First-principles data

Formula, Symmetry, Theory, Result
AsTe2, "P-3m1, no. 164", r2SCAN+D4, ωp (maximum over directions) 9.95 eV; ρλ 7.6 10⁻¹⁶ Ω m²; resistivity–mean free path product along the most favorable axis 6.8 10⁻¹⁶ Ω m²; ρλ along the worst axis 8.2 10⁻¹⁶ Ω m²
Y6Bi5Te7, Pmm2, r2SCAN+rVV10, "ωp (maximum over directions) 5.94 eV; ħω_p,max − ħω_p,min 5.15 eV"
CdIn2Sn, P4/mmm, r2SCAN+rVV10, ωp (maximum over directions) 9.38 eV
Au8Ga14K, "P-3m1, no. 164", r2SCAN+rVV10, "ωp (maximum over directions) 6.02 eV; ħω_p,max − ħω_p,min 5.21 eV"
AuGa, "Pnma, no. 62", r2SCAN+rVV10, "ωp (maximum over directions) 7.58 eV; ħω_p,max − ħω_p,min 2.30 eV"
NaAu4Ga2, P21/c, r2SCAN+rVV10, "ωp (maximum over directions) 4.15 eV; ħω_p,max − ħω_p,min 0.85 eV"
BaCsSr2, "Fm-3m, no. 225", r2SCAN+rVV10, ωp (maximum over directions) 1.60 eV
Bi3S4, R-3m, r2SCAN+D4, ωp (maximum over directions) 3.54 eV; ρλ 32.3 10⁻¹⁶ Ω m²; resistivity–mean free path product along the most favorable axis 22.6 10⁻¹⁶ Ω m²; ρλ along the worst axis 232.8 10⁻¹⁶ Ω m²
iridium ditelluride, "P-3m1, no. 164", r2SCAN+D4, ωp (maximum over directions) 5.43 eV; ρλ 13.5 10⁻¹⁶ Ω m²; resistivity–mean free path product along the most favorable axis 11.4 10⁻¹⁶ Ω m²; ρλ along the worst axis 21.1 10⁻¹⁶ Ω m²